At the DFT-r2SCAN level, H-phase AlNTi2(10-10) surface (terminated by half a layer of N over Ti2Al) shows a mean of the two principal surface stresses (tension positive) of 0.2 N/m. At the DFT-r2SCAN level, orthorhombic AuTh(010) surface in Cmcm, No. 63 (terminated by Th over Au) shows a mean of the two principal surface stresses (tension positive) of 0.9 N/m. At the DFT-r2SCAN level, tetragonal AgAuF4(112) surface in I4/mcm, No. 140 (terminated by F over 2 F) shows a mean of the two principal surface stresses (tension positive) of 0.1 N/m. At the DFT-r2SCAN level, NaCl-type BaO(100) surface (terminated by BaO over BaO) shows a mean of the two principal surface stresses (tension positive) of 1.4 N/m. According to DFT-r2SCAN, the (100) surface of CaSi3 in I4/mmm (ending in 4 Si over Si) has a mean of the two principal surface stresses (tension positive) of 1.0 N/m. According to DFT-r2SCAN, the (001) surface of La5Au2 in C2/c (ending in La over Au) has a mean of the two principal surface stresses (tension positive) of 1.0 N/m. According to DFT-r2SCAN, cubic Cu3Ni(111) surface in Pm-3m, No. 221 (terminated by Cu3Ni over Cu3Ni) has a mean of the two principal surface stresses (tension positive) of 2.0 N/m. At the DFT-r2SCAN level, A15 GaMo3(211) surface (terminated by Mo over MoGa) shows a mean of the two principal surface stresses (tension positive) of 2.7 N/m. According to r2SCAN+rVV10, tetragonal Ba2GeS10Sb4(101) surface in P42/mbc, No. 135 (terminated by S over half a layer of Ba, half a layer of S, half a layer of Ba, SbS, Sb and SbS) has a mean of the two principal surface stresses (tension positive) of -0.2 N/m. According to DFT-r2SCAN, rhombohedral O12SbY6(0001) surface in R-3, No. 148 (terminated by 3 O over 3 O and 3 Y) has a mean of the two principal surface stresses (tension positive) of 2.0 N/m. At the DFT-r2SCAN level, monoclinic Ca2GePt2(11-1) surface in C2/c, No. 15 (terminated by CaGe over Pt) shows a mean of the two principal surface stresses (tension positive) of 1.1 N/m. According to DFT-r2SCAN, antiperovskite AlCLa3(110) surface (terminated by half a layer of La over LaAlC) has a mean of the two principal surface stresses (tension positive) of 1.2 N/m. According to r2SCAN+rVV10, the (100) surface of Ba2PdP3 in P21/c (ending in Ba over 2 P) has a mean of the two principal surface stresses (tension positive) of 0.8 N/m. At the DFT-r2SCAN level, trigonal Al2ErGe2(10-12) surface in P-3m1, No. 164 (terminated by Ge over Al) shows a mean of the two principal surface stresses (tension positive) of 3.3 N/m. According to DFT-r2SCAN, tetragonal MoO6Rh2(001) surface in P42/mnm, No. 136 (terminated by Rh over 2 O) has a mean of the two principal surface stresses (tension positive) of -0.1 N/m. At the DFT-r2SCAN level, the (001) surface of Hf2CuSb3 in P-4m2 (ending in Sb over Hf) shows a mean of the two principal surface stresses (tension positive) of 0.9 N/m. At the DFT-r2SCAN level, the (101) surface of Ba3Lu2O6 in I4/mmm (ending in LuO over O) shows a mean of the two principal surface stresses (tension positive) of 1.4 N/m. At the DFT-r2SCAN level, tetragonal P2SnZn(100) surface in P-4m2, No. 115 (terminated by half a layer of SnP over ZnP) shows a mean of the two principal surface stresses (tension positive) of 1.6 N/m. At the DFT-r2SCAN level, tetragonal Al8Si(110) surface in I4/mmm, No. 139 (terminated by 3 Al over Al2Si) shows a mean of the two principal surface stresses (tension positive) of 1.7 N/m. At the r2SCAN+rVV10 level, triclinic C20H32CdN4O6S2(101) surface in P-1, No. 2 (terminated by O (out of OH2S) over H, H (out of CH3), CH2 (out of CH3), H2S (out of OH2S) and N) shows a mean of the two principal surface stresses (tension positive) of 0.2 N/m. At the DFT-r2SCAN level, tetragonal KP2Rh2(001) surface in I4/mmm, No. 139 (terminated by half a layer of K over P) shows a mean of the two principal surface stresses (tension positive) of 0.1 N/m. At the DFT-r2SCAN level, monoclinic KSe8Ti5(100) surface in C2/m, No. 12 (terminated by Se over Ti) shows a mean of the two principal surface stresses (tension positive) of 0.6 N/m. According to r2SCAN+rVV10, tetragonal Cl10K4ORu2(001) surface in I4/mmm, No. 139 (terminated by half a layer of K over Cl) has a mean of the two principal surface stresses (tension positive) of -0.1 N/m. According to DFT-r2SCAN, rhombohedral Ag6BaF12(01-12) surface in R-3m, No. 166 (terminated by 2 F (out of AgF2) over Ag (out of AgF2) and 2 F) has a mean of the two principal surface stresses (tension positive) of 0.4 N/m. According to DFT-r2SCAN, monoclinic B4Ce2Ni5(001) surface in C2/m, No. 12 (terminated by half a layer of Ni over Ce) has a mean of the two principal surface stresses (tension positive) of 1.9 N/m. According to DFT-r2SCAN, AlB2Fe2 MAB phase(001) surface (terminated by half a layer of Fe over AlB2) has a mean of the two principal surface stresses (tension positive) of 0.4 N/m. According to r2SCAN+rVV10, tetragonal AsSr2(110) surface in I4/mmm, No. 139 (terminated by half a layer of Sr over SrAs) has a mean of the two principal surface stresses (tension positive) of 0.7 N/m. According to DFT-r2SCAN, hexagonal InN2Zr3(10-10) surface in P63/mmc, No. 194 (terminated by 0.5 In (out of InZr) over Zr (out of ZrN), N (out of ZrN), In0.5Zr (out of InZr) and ZrN) has a mean of the two principal surface stresses (tension positive) of 2.8 N/m. At the DFT-r2SCAN level, the (112) surface of YNiGa4 in Cmcm (ending in Ga over Ni) shows a mean of the two principal surface stresses (tension positive) of 1.6 N/m. According to DFT-r2SCAN, the (001) surface of RhSb in Pnma (ending in Sb over Rh) has a mean of the two principal surface stresses (tension positive) of 1.9 N/m. According to DFT-r2SCAN, cubic AlNY3(111) surface in Pm-3m, No. 221 (terminated by half a layer of N over Y3Al) has a mean of the two principal surface stresses (tension positive) of 0.3 N/m. At the r2SCAN+rVV10 level, antiperovskite AuK3O(100) surface (terminated by half a layer of KAu over K2O) shows a mean of the two principal surface stresses (tension positive) of 0.1 N/m.